Calculated properties

- ScCuO2, (11-20) film, about 10 Å thick, with Y for the outermost Sc: HSE06 hybrid DFT electron affinity 1.14 eV
- KNCO in R3m, (11-20) surface, 12.5 Å film: BLYP electron affinity 0.97 eV